{"formula": "amorphous InGaZnO4 (cooled at 270 K/ps)", "case": "O atom (bonded to 1 In, 1 Ga and 1 Zn; 3.46 Å from the defect) at interstitial H (charge -1; as a hydroxyl; nearest metals Zn at 2.5 Å, Ga at 2.6 Å, Zn at 2.6 Å, Ga at 2.8 Å and In at 2.8 Å)", "xc": "r²SCAN", "remark": "such values missed their lab check; a learned potential made the glass; it may ionize in a larger cell; metals trap two of the electrons, and in HSE06 such forms are almost never as stable as charge +1", "¹⁷O quadrupole coupling C_Q (eQV_zz/h) [MHz]": 5.18, "electric field gradient asymmetry parameter": 0.41}